Calculated properties

According to DFT-r2SCAN, P substituting for Al at the Σ3 (112)[1-10] symmetric tilt grain boundary in RhAl with the CsCl structure (0.87 nm² per solute atom) (remark: not checked against measurements) has an impurity segregation energy at the most favourable site with respect to a substitutional lattice site in bulk RhAl (negative = exothermic) of -0.95 eV.

According to DFT-PBEsol, Cl replacing Al at the coincidence interface of RhAl(110) with O-terminated α-quartz SiO₂(0001) (A = 1.25 nm² per solute, coincidence lattice of 10:6 surface meshes, azimuthal rotation 0°, SiO₂ strained by 0.9% and -1.1%) (remark: not checked against measurements; an idealized interface, with no sites tried inside the SiO2; the partner has distorted; a lower structure may exist; a lower, rearranged form isn't counted; the solute relaxes over 1 Å off that site) has an impurity segregation energy at the most favourable site with respect to a substitutional lattice site in bulk RhAl (negative = exothermic) of -2.27 eV.